We ran PBEsol on Mn substituting for Fe in FePt2Ni (P4/mmm) (1 in 8) and found that its density of states N(E) averaged over approximately E$_{F}$ ± 0.4 eV is 0.920 states/eV per atom, its spin polarization near E$_{F}$ is -43.35 %, its M$_{tot}$ per cell is 37.93 μB and its maximum spin magnetic moment on a single atom is 3.645 μB.

When ScIn$_{4}$N$_{5}$ (Cm, monoclinic) is calculated with PET-OMAD-S (machine-learned potential), the Voigt–Reuss–Hill shear modulus is 47.13 GPa, the E$_{Hill}$ is 126.4 GPa, the Poisson's ratio (Voigt–Reuss–Hill average) is 0.341, the longitudinal acoustic velocity (polycrystalline average) is 5.594 km/s, the speed of sound (shear waves, polycrystal) is 2.745 km/s and the Θ$_{D}$ (elastic) is 370.1 K.